DFT results

Al$_4$PAsSb$_2$ [R3m], neutral Sb vacancy (VSb) (site 1 of 2), 32-atom cell / r2SCAN meta-GGA (remark: doubtful) / net spin moment of the cell 1.002 μB
Ga$_2$Al$_4$As$_3$Sb$_3$ [P3m1], neutral Ga antisite on the As site (GaAs) (next to 1 Al and 3 Ga), 48-atom cell / r2SCAN meta-GGA (remark: doubtful: the moment doesn't fit the electron count, so bands are partly filled on this k-mesh) / net spin moment of the cell 1.775 μB / largest spin moment on one atom 0.286 μB